Computed values

DFT-r2SCAN run on La2AgSi in P21/m, no. 11, neutral point defect Si_{i}, 32-atom cell, from the pure elements finished: formation enthalpy = -0.2 eV